First-principles data

Formula; Space group; Case; Theory; Remark; ⁷⁵As principal hyperfine coupling constant of smallest magnitude [MHz]; Principal HFCC A(⁷⁵As), intermediate in magnitude [MHz]; Arsenic-75 hyperfine tensor eigenvalue with the largest absolute value [MHz]
zinc-blende GaAs; F-43m; Ta on Ga's site, charge +1, spin 1/2, about D2d symmetry, nucleus: As with 4 Ga at 2.45 to 2.46 Å, 4.7 Å from the atom with the most spin, mean of 8 alike; HSE06 hybrid DFT; "the isotropic part lacks core polarization; in a test radical the isotropic part was over 25% off the all-electron value"; 1.08; 1.47; 2.96